Calculated properties

Sn3GeS8, sheet, +2% uniaxial strain along a shortest lattice vector
functional: PBEsol
lateral strain ε_lat (in-plane): -0.502 %

K2SnBr6 in P21/c
functional: HSE06@PBE
calculated lowest direct bandgap: 2.844 eV

zinc selenide (ZnSe), -2.4% uniaxial deformation along [110]
functional: PBEsol
hole effective mass (harmonic mean over directions): 0.217 m₀
total energy per atom referenced to zero strain: 3.456 meV per atom
uniaxial stress (+ tensile, − compressive): -1.980 GPa
expt.: unstrained ZnSe (zincblende, F-43m): hole mass 0.6 m_e (300 K)

SnPb2C3 in Imm2
functional: PBEsol
remark: doubtful
Hill shear modulus: 67.34 GPa
VRH Young's modulus: 167.4 GPa
ν (Hill average): 0.243
speed of sound (longitudinal, polycrystalline): 4.689 km s⁻¹
transverse sound velocity vt of the polycrystalline aggregate: 2.733 km s⁻¹
ΘD (elastic): 347.8 K